Calculations on Mo$_2$CoB$_2$ (space group P4/mbm) with r2SCAN yield a spin polarisation of current of -8 %.
With r2SCAN, we obtain for Ba$_4$AgIn (space group C2/c) a spin polarisation of current of 5 %.
With r2SCAN+U+rVV10, we obtain for K$_2$EuCuCl$_6$ (space group P$\bar{1}$) a spin polarisation of current of 100 %.